{"compound": "orthorhombic CsPbBi", "space_group": "Pnma, No. 62", "method": "mBJ", "theoretical E_g^dir − E_g (mBJ) [eV]": 0.11}